Q: What does DFT-PBEsol give for an isolated Co adatom on 2 ML of pseudomorphic Co on Rh(111) (remark: the added element's arrangement is assumed)?
A: The nearest-neighbour distance to Co at the saddle point for the most facile hop is 2.22 Å, the perpendicular height at the transition state for the most favourable hop, referenced to the clean surface's highest atom is 1.51 Å, the Bader charge at the saddle point of the lowest-barrier hop is -0.01 e and the absolute Hirshfeld spin moment of the adatom at the saddle point of the easiest hop is 2.06 μB.

Q: What does DFT-PBEsol give for a single Cu adatom on Al(111) with Co in a quarter of its top layer (remark: the clean slab's structure differs between functionals; the added element's arrangement is assumed)?
A: The nearest-neighbour distance to Co at the saddle point for the most facile hop is 2.31 Å, the perpendicular height at the transition state for the most favourable hop, referenced to the clean surface's highest atom is 0.97 Å, the Bader charge at the saddle point of the lowest-barrier hop is -0.69 e and the absolute Hirshfeld spin moment of the adatom at the saddle point of the easiest hop is 0.00 μB.

Task: estimate the RPBE result for an isolated Ru atom on Co(0001) precovered with 1/4 monolayer of I (remark: the added element's arrangement is assumed).
Answer: distance to the closest Co atom at the energetically most favorable site 2.36 Å, Δz from the clean surface's topmost atom, at the most stable binding site -0.36 Å, Bader charge q in the most favorable site 0.04 e and size of the adatom's Hirshfeld spin moment at its lowest-energy binding site 1.62 μB